When In12RuV3O28 in Cm is calculated with DFT-r2SCAN, the bulk modulus is 163 GPa.